Relaxed structures from a DFT study of Ag on Zn's site next to Mg on Zn's site in ZnO (P63mc)

They can include metastable forms, forms that only their symmetry keeps from distorting, and reference structures, such as a clean host or a free molecule. Many lattices were held, and may come from another functional. Learned potentials proposed many of the starting structures, and made any amorphous part.

A supercell with the defect (1 Ag, 1 Mg, 70 O and 68 Zn atoms, net moment 1 μB), relaxed in HSE06:
140
Lattice="0 11.2078 -5.2115 8.0885 -8.4059 -5.2115 -8.0885 -8.4059 -5.2115" pbc="T T T"
O 0.012 -9.334 -13.67
O -0.014 -3.718 -13.634
Zn 0.03 -7.459 -13.065
Zn -1.621 -4.68 -13.026
Zn 1.615 -4.64 -13.015
Zn -3.231 -1.886 -13.023
Zn -0.003 -1.848 -13.017
Zn 3.24 -1.85 -13.021
O -0.035 -13.009 -11.053
O 1.621 -10.265 -11.051
O -1.623 -10.248 -11.061
O -3.236 -7.466 -11.058
O 0.01 -7.472 -11.072
O -4.665 0.728 -11.09
O -1.58 0.92 -11.054
O 1.629 0.931 -11.053
O 3.248 -7.48 -11.041
O -1.601 -4.693 -11.049
O 1.624 -4.657 -11.035
O -3.21 -1.924 -11.047
O 0.012 -1.868 -11.042
O 3.243 -1.861 -11.046
O 4.852 0.942 -11.049
Ag -6.233 2.008 -10.582
Zn -0.109 -14.853 -10.387
Zn -1.653 -12.102 -10.419
Zn 1.607 -12.131 -10.424
Zn 0.004 -9.332 -10.433
Zn -1.604 -6.558 -10.429
Zn 1.625 -6.536 -10.445
Zn -3.219 -3.781 -10.425
Zn 0 -3.735 -10.42
Zn 3.242 -3.727 -10.419
Mg -4.83 -1.054 -10.404
Zn -1.617 -0.952 -10.429
Zn 1.626 -0.932 -10.416
Zn 4.866 -0.925 -10.428
Zn -3.187 1.846 -10.419
Zn 0.022 1.865 -10.422
Zn 3.241 1.871 -10.423
Zn 6.493 1.869 -10.439
O -3.231 -9.34 -8.45
O 0.004 -9.34 -8.453
O 1.612 -6.54 -8.459
O 6.462 -3.723 -8.451
O 6.485 1.868 -8.456
O -1.629 4.665 -8.454
O 1.61 4.659 -8.453
O -1.627 -12.137 -8.44
O 1.617 -12.138 -8.444
O 3.24 -9.34 -8.443
O -4.857 -6.534 -8.447
O -1.624 -6.55 -8.446
O 4.846 -6.53 -8.444
O -6.477 -3.738 -8.447
O -3.235 -3.747 -8.446
O -0.006 -3.737 -8.44
O 3.235 -3.729 -8.44
O -4.844 -0.957 -8.45
O -1.615 -0.941 -8.446
O 1.621 -0.934 -8.437
O 4.854 -0.929 -8.446
O -6.418 1.897 -8.364
O -3.224 1.863 -8.449
O 0.008 1.863 -8.445
O 3.238 1.866 -8.443
O -4.852 4.688 -8.442
O 4.85 4.657 -8.447
Zn -4.827 -10.313 -7.851
Zn -1.61 -10.269 -7.819
Zn 1.622 -10.27 -7.819
Zn 4.862 -10.265 -7.812
Zn -3.246 -7.475 -7.821
Zn 0.001 -7.474 -7.824
Zn 3.229 -7.47 -7.827
Zn -4.858 -4.664 -7.819
Zn -1.619 -4.681 -7.823
Zn 1.617 -4.674 -7.835
Zn 4.853 -4.664 -7.82
Zn -6.471 -1.868 -7.814
Zn -3.227 -1.881 -7.812
Zn 0.005 -1.869 -7.816
Zn 3.241 -1.863 -7.813
Zn 6.48 -1.853 -7.83
Zn -4.828 0.907 -7.808
Zn -1.608 0.927 -7.825
Zn 1.625 0.932 -7.812
Zn 4.866 0.94 -7.829
Zn -3.245 3.731 -7.82
Zn -0.011 3.734 -7.829
Zn 3.228 3.733 -7.82
Zn -1.616 6.534 -7.82
Zn 1.606 6.523 -7.817
O -6.557 -7.21 -5.875
O 1.61 -4.679 -5.856
O -1.622 0.935 -5.851
O -0.013 3.731 -5.852
O -0.065 9.296 -5.907
O -3.274 -7.489 -5.836
O -0.016 -7.477 -5.844
O 3.217 -7.472 -5.846
O 6.444 -7.462 -5.841
O -1.628 -4.683 -5.845
O 4.846 -4.668 -5.841
O -4.848 -4.631 -5.842
O -3.228 -1.865 -5.84
O 0.006 -1.869 -5.832
O 3.232 -1.869 -5.829
O 1.614 0.929 -5.829
O -3.24 3.733 -5.843
O 3.229 3.73 -5.84
O -1.619 6.529 -5.845
O 1.623 6.514 -5.841
Zn -4.849 -6.479 -5.198
Zn -1.637 -6.549 -5.219
Zn 1.602 -6.541 -5.219
Zn 4.824 -6.536 -5.214
Zn -3.225 -3.723 -5.206
Zn -0.006 -3.748 -5.231
Zn 3.221 -3.747 -5.225
Zn -4.848 -0.938 -5.208
Zn -1.616 -0.928 -5.222
Zn 1.619 -0.936 -5.199
Zn 4.849 -0.923 -5.221
Zn -3.233 1.87 -5.21
Zn -0.011 1.869 -5.229
Zn 3.236 1.865 -5.218
Zn -1.625 4.67 -5.217
Zn 1.598 4.651 -5.216
Zn 0.01 7.475 -5.233
O 0.001 -3.751 -3.258
O -1.621 -0.92 -3.251
O -0.028 1.888 -3.254
O 3.232 -3.77 -3.248
O -3.229 -3.728 -3.231
O 1.636 -0.924 -3.201
Zn -0.013 -1.88 -2.636
Zn -1.628 0.939 -2.607
Zn 1.59 0.974 -2.642
Zn -0.014 3.749 -2.604
